Compound	Space group	Case	Theory	Remark	Result
TiCrC2	R-3m	Hf at the Ti position, 1 of 7 replaced	rev-vdW-DF2	doubtful: the result may owe much to the strain of another method's geometry	density of states within about 0.4 eV of the Fermi level 0.658 states/eV per atom; spin polarisation near the Fermi level 14.63 %; net spin moment of the cell 2.095 μB; largest spin moment on one atom 1.105 μB
Ru3IrNi2Al6	P4mm	Cu at the Ni position (site 2 of 2), 1 of 4 replaced	DFT (PBEsol)	doubtful: the average over energy may be far from the value at the Fermi level itself, and can even change the other way	density of states within about 0.4 eV of the Fermi level 0.359 states/eV per atom
NbWS2Se2	P3m1	Fe at the Nb position, 1 of 4 replaced	DFT-LDA	doubtful	density of states within about 0.4 eV of the Fermi level 0.164 states/eV per atom
face-centered cubic Pt	-	neutral N in an interstitial position, supercell of 27 atoms	rev-vdW-DF2	-	density of states within about 0.4 eV of the Fermi level 1.231 states/eV per atom